At the N12 level, D0c Pt3Al shows a N(E) within ~0.4 eV of E_F of 0.534 states/eV per atom. At the DFT (r2SCAN) level, the Co_Ir (q = 0) defect (site 1 of 3) in Ir5Co3 (Cmmm) (32-atom simulation cell) shows a N(E) within ~0.4 eV of E_F of 1.131 states/eV per atom, a degree of spin polarisation around E_F of -18.35 %, a net spin magnetization integrated over the cell of 32.23 μ_B and a max. atomic spin moment m_s of 2.056 μ_B. At the DFT (LDA) level, the V_F (q = 0) defect (site 3 of 3) in AgHgF6 (P-1) (32-atom simulation cell) shows a N(E) within ~0.4 eV of E_F of 0.264 states/eV per atom. At the rMS-RPBEl level, RaAs3 (C2/m) shows a N(E) within ~0.4 eV of E_F of 0.102 states/eV per atom. At the DFT (PBEsol) level, AuCu2 (I41/amd) shows a N(E) within ~0.4 eV of E_F of 0.285 states/eV per atom. According to DFT (PBEsol), HfTiBi (Pnma) has a N(E) within ~0.4 eV of E_F of 0.813 states/eV per atom. At the DFT (r2SCAN) level, CrCo3Rh5 (Imm2) (remark: doubtful: the run may have ended in a false, metastable or unconverged electronic or spin state) shows a N(E) within ~0.4 eV of E_F of 1.271 states/eV per atom. At the hybrid DFT (HSE06) level, the Hf_Al (q = 0) defect in Hf6MoAl (C2/m) (32-atom simulation cell) shows a N(E) within ~0.4 eV of E_F of 0.778 states/eV per atom. According to vdW-DF-cx, V3Mo2Pd (P4/mmm) has a N(E) within ~0.4 eV of E_F of 1.042 states/eV per atom. At the r²SCAN+D3(BJ)-ATM+SOC level, the Ag_Rh defect in HfZrMoRh (P4mm) (1 of 8 replaced) shows a N(E) within ~0.4 eV of E_F of 0.742 states/eV per atom. At the DFT (r2SCAN) level, HfPtGa6 (R-3m) shows a N(E) within ~0.4 eV of E_F of 0.286 states/eV per atom. According to r²SCAN+SOC, the Al_Zn defect in RhPt2Zn4 (I4/mmm) (25% Al-doped) has a N(E) within ~0.4 eV of E_F of 0.258 states/eV per atom. At the DFT (PBEsol) level, Hf2RePt (Cmmm) shows a N(E) within ~0.4 eV of E_F of 0.504 states/eV per atom, an arithmetic mean of the Voigt and Reuss shear moduli of 83.71 GPa, an E_VRH of 221.8 GPa, a ν_VRH of 0.325, a polycrystalline P-wave velocity of 4.273 km s⁻¹ and a shear sound speed (polycrystalline) of 2.177 km s⁻¹. According to hybrid DFT (HSE06), Hf3ZrCo4Ni4In4 (P-43m) has a N(E) within ~0.4 eV of E_F of 0.146 states/eV per atom, a degree of spin polarisation around E_F of 80.83 %, a max. atomic spin moment m_s of 1.790 μ_B and an alloy formation enthalpy from the F-43m parent compounds HfCoNiIn and ZrCoNiIn of 0.052 meV per atom. According to HSE12s, the Ga_Sn defect (next to 1 Ge and 3 Sn) in Sn5Ge7 (P3) (1 of 15 replaced) has a N(E) within ~0.4 eV of E_F of 0.116 states/eV per atom. According to r²SCAN+SOC, the W_Ti defect in ZrTiGe (I4/mmm) (1 of 10 replaced) has a N(E) within ~0.4 eV of E_F of 0.820 states/eV per atom.